Nb<sub>8</sub>V (No. 139), -2.4% uniaxial strain parallel to [001] / r²SCAN-L / N(E) within ~0.2 eV of E<sub>F</sub> 1.493 states/eV per atom
A15 V<sub>3</sub>Pt, at a pressure of 6 GPa / revTPSS / N(E) within ~0.2 eV of E<sub>F</sub> 1.401 states/eV per atom
Nb<sub>3</sub>MoN<sub>4</sub> (No. 187), (0001)-plane biaxial strain: +0.5% / rev-vdW-DF2 / N(E) within ~0.2 eV of E<sub>F</sub> 0.293 states/eV per atom / energy relative to the unstrained structure 1.124 meV per atom / average in-plane normal stress (+ tensile, − compressive) 3.403 GPa
Ta<sub>2</sub>WRu<sub>4</sub>Co (No. 12) / vdW-DF / N(E) within ~0.2 eV of E<sub>F</sub> 1.099 states/eV per atom